Calculated properties

- ScIn3O6 (space group Pc): PBE electron effective mass 0.25 electron masses
- PbGe3STe3 (space group Pm): LDA electron effective mass 0.45 electron masses
- tungsten molybdenum sulfide WMoS4 (space group Cm, No. 8), two-dimensional structure, layer number N = 1: PBE electron effective mass 0.38 electron masses
- yttrium scandium aluminum nitride YScAl3N5 (space group Imm2, No. 44): PBEsol electron effective mass 0.36 electron masses